Computed values

1. Ba1 Ca1 Pd1 [P2_1/m, no. 11]: HISS bulk modulus 18 GPa
2. Pb1 Pt1 S3 Te1 [P3m1, no. 156]: rVV10 bulk modulus 41 GPa
3. Ba1 O3 Pd1 [R-3, no. 148]: PET-OMat-S (machine-learned potential) bulk modulus 89 GPa
4. Ta2TiWSi4 [Pmm2]: PET-OMAD-S (machine-learned potential) bulk modulus 182 GPa
5. Mg3 S2 Se1 [Immm, no. 71]: PET-OMAD-S (machine-learned potential) bulk modulus 74 GPa
6. Pt2 S3 Se5 Sn2 [Pm, no. 6]: rVV10 bulk modulus 38 GPa
7. Au1 Cs1 S2 [P4/mbm, no. 127]: PET-MAD-S 1.6+D3(BJ) (machine-learned potential) bulk modulus 30 GPa
8. PbWF6 [R-3]: SevenNet-0 (machine-learned potential) bulk modulus 10 GPa